{"formula": "Li3H3As2", "sg": "Pm", "xc": "PBEsol", "ΔHf [eV/atom]": -0.27}